Task: estimate the DFT-LDA result for aluminum on the rhodium site (Al_{Rh}) in MnRh2S4 in I41/amd, #141 (1/8 substitution).
Answer: net spin moment of the cell 0.000 μB and largest spin moment on one atom 3.986 μB

Task: estimate the r2SCAN+D3(BJ)-ATM+SOC result for hafnium on the indium site (Hf_{In}) in φ-AgIn2 in I4/mcm, #140 (1/16 substitution) (remark: doubtful: it includes the strain energy of another functional's geometry).
Answer: substitution energy 0.46 eV